We ran DFT (PBEsol) on TiCu₃Al₄ (P4/mmm) and found that its elastic constant C33 is 127.8 GPa, its elastic constant C44 is 62.86 GPa, its Poisson's ratio (Hill average) is 0.345, its longitudinal speed of sound in a polycrystal is 5.865 km/s, its transverse speed of sound in a polycrystal is 2.855 km/s and its elastic Debye temperature is 399.1 K.
When CsTlTeSe₄ (Cm) is calculated with DD-r²SCANH, the calculated band gap is 1.7 eV.
When ordered SnS₀.₂Se₀.₈ (I4/mmm) is calculated with SevenNet-l3i5 (machine-learned potential) (remark: without LO-TO splitting), the top optical phonon is 162 cm-1.
We ran r2SCAN meta-GGA on ordered Rb₀.₂₅K₀.₅Na₀.₂₅Cl (P2/m) and found that its density is 2.246 g/cm³, its mean distance to the nearest neighbour is 3.055 Å, its lattice constant a is 7.614 Å, its lattice constant b is 4.405 Å, its lattice constant c is 7.670 Å and its β of the conventional cell is 109.3 °.
When V2TiSiC4 (P3m1) (+1.5% uniaxial strain along [0001]) is calculated with HSE06 hybrid DFT, the lowest optical phonon at the zone centre (negative if imaginary) is 105.5 cm⁻¹.
When Ti₂MoNi (Cmmm) is calculated with DFT (PBEsol) (remark: doubtful: it relaxed to a cell whose proportions differ from the given one's by over 8%), the volume is 14 Å³/atom.
When Ta₂Al (P6₃/mmc) is calculated with HSE06 hybrid DFT (remark: without LO-TO splitting), the top optical phonon is 366 cm-1.
We ran HSE06 hybrid DFT on Cs2SrMg2S4 (C2/m) (-0.8% biaxial strain in the (001) plane) and found that its calculated band gap is 3.8 eV.
When Y₃Ru₂Ni (P4/mmm) (+2% equibiaxial strain in (110), other strain components zero) is calculated with SevenNet-0 (machine-learned potential), the energy relative to the unstrained cell is 10.42 meV/atom and the mean in-plane stress, positive in tension is 4.049 GPa.
When Zr₂MoAu (Fm3̄m) (+3% isotropic strain within the (001) plane) is calculated with PET-OMat-S (machine-learned potential) (remark: without LO-TO splitting), the top optical phonon is 202 cm-1.
When ScAu2Ga (Fm-3m) is calculated with BEEF-vdW, the energy of formation is -0.6 eV/atom.
We ran HSEsol on ordered WTiS₃.₅Se₀.₅ (P3m1) and found that its density of states within about 0.4 eV of the Fermi level is 0.163 states/eV per atom.